Calculated properties

With r2SCAN meta-GGA, we obtain for TiPd5Au4 (C2/m) an interband ε2 averaged over 800–2500 nm of 61.